crystal  symmetry  case  method  result
Ca-Mg-Ag compound Ca4MgAg3  P4/mmm, tetragonal  neutral O_{i}, 32-atom cell, from the pure elements  MACE-MPA-0 (machine-learned potential)  formation energy E_f -4.71 eV
ordered Sn0.8Ge0.2S0.8Se1.2  Cm, monoclinic  -  PET-MAD-S 1.6+D3(BJ) (machine-learned potential)  G_H 18.90 GPa; E_VRH 48.59 GPa; Poisson's ratio ν_H in the Hill approximation 0.285